RhBiSe (space group P2₁3), (001) surface plane, 6.3 Å film / DFT-PBEsol / work function φ 4.34 eV
La₂AlGa (space group Cmcm) / DFT-HSE06 / calculated band gap Eg 0.00 eV
RhNi3Al4 (space group P4/mmm), Cu substituting for Ni (site 1 of 2), 1 in 12 / DFT-r2SCAN / density of states within about 0.4 eV of the Fermi energy 0.438 states/eV per atom
Na4TaNb3Se6Te2 (space group Cm) / DFT-PBEsol / average distance from Nb to its 6 nearest neighbors 2.642 Å / average distance from Ta to its 6 nearest neighbors 2.683 Å
Ba2Cu2S3O (space group Fmmm) / SevenNet-0 (machine-learned potential) / compression modulus 51 GPa
Y3Sn7 (space group Cmmm), (010) surface, 13.1 Å film / DFT (LDA) / density of states within about 0.2 eV of the Fermi energy 0.647 states/eV per atom
K₂NaCdF₆ (space group I4/m), (100) surface plane, 6.0 Å film / DFT-r2SCAN / average distance from each atom to its closest neighbor 2.198 Å / geometric slab thickness excluding atomic radii 5.286 Å / shortest interatomic distance 2.054 Å
RbAg₂Cl₃, slab cut parallel to the (010) plane, about 8 Å thick (on the ordered crystal's own axes), with Na for the outermost Ag / DFT-HSE06 / calculated Eg^dir 4.471 eV
Hf2ZrSnS8 (space group Pm), sheet, 1 layer / TM / calculated Eg^dir 1.548 eV
Al₈PAs₆Sb (space group Pmm2) / DFT-HSE06 / calculated largest energy gap near the Fermi level 1.636 eV / calculated electronic gap between occupied and empty levels 1.636 eV
Cu₄TeSe₅ (space group Pmmn) / DFT-PBEsol / density of states within about 0.4 eV of the Fermi energy 0.554 states/eV per atom
Ba₂ZrGeO₆ (space group Fm-3m), neutral Cu in an interstitial position, 40-atom cell / DFT-PBEsol (remark: doubtful) / cell spin magnetic moment 0.248 Bohr magnetons / maximum site-projected spin moment 0.027 Bohr magnetons
La₂Au₄ZnGa₃ (space group C222), Y replacing La, 1 in 6 / SG4 (remark: doubtful: it includes the strain energy of another functional's geometry) / energy of substitution 0.34 eV
defect chalcopyrite CdAl₂S₄, Zn replacing Al (site 2 of 2), 1 in 10 / DFT-PBEsol / energy of substitution 2.60 eV
In₃Ga₂Te₅ (space group C2/m), (100) surface plane, 10.9 Å film / DFT-HSE06 (remark: doubtful) / density of states within about 0.2 eV of the Fermi energy 0.176 states/eV per atom
YSc₅S₆ (space group C2/m) / r2SCAN+SOC / enthalpy of formation -2.16 eV/atom
B6N3P2As (space group P3m1), neutral P-on-B antisite (site 5 of 6), 48-atom cell / GFN1-xTB (tight binding) / density of states within about 0.4 eV of the Fermi energy 0.025 states/eV per atom
BaCoTe₂O₈ (space group C2/m) / DFT-HSE06 / enthalpy of formation -1.35 eV/atom
Mn₂AuC (space group R-3m) / PBEsol+DMFT / largest long-lived d-shell local moment in the paramagnetic state 2.462 Bohr magnetons / highest instantaneous on-site magnetic moment of the d electrons 2.929 Bohr magnetons
GaBi2 (space group I4/mmm), (100) surface, 9.3 Å film / DFT-HSE06 / calculated band gap Eg 0.00 eV
Ga3AlN3As (space group Pm), Sn substituting for Ga (site 4 of 6), 1 in 12 / DFT-PBEsol / energy of substitution 0.95 eV
SrIrBN (space group P4/nmm), P substituting for N, 1 in 8 / DFT-r2SCAN / density of states within about 0.4 eV of the Fermi energy 0.466 states/eV per atom
La₂Au₃AgSi₄ (space group P-4m2), Pd replacing Au (5-fold site), 1 in 12 / DFT-r2SCAN / density of states within about 0.4 eV of the Fermi energy 0.323 states/eV per atom
Pt₂AgSn₄ (space group R-3m), Ga replacing Sn (4-fold site), 1 in 16 / r2SCAN+SOC (remark: doubtful: it includes the strain energy of another functional's geometry) / energy of substitution -0.25 eV